DFT results

| Crystal | Symmetry | Theory | Volume [Å³ per atom] |
|---|---|---|---|
| Mo₂VC₂ | #166 | PBEsol | 10.8 |